First-principles data

Task: estimate the r2SCAN+rVV10 result for the band of the Hf-O stretch of OH bonded to Hf (mixed with the bend of OH bonded to Hf; the 3rd highest in wavenumber of 3 such; 2 modes per cell) at the reacting site before the step Hf-O-H* + SiCl4 → Hf-O-SiCl3* + HCl (earlier: HfCl4 binds at O-H and loses Cl as HCl, then H2O replaces the grafted group's Cl with OH, releasing HCl (three times)) on SiO2(101) (α-cristobalite, 4.9 single silanols/nm²) (1.6 nm² per periodic cell) (remark: such values missed their lab check in r2SCAN+rVV10).
Answer: intensity-weighted average harmonic wavenumber 546 1/cm and ν̃_harm with H replaced by ²H 496 1/cm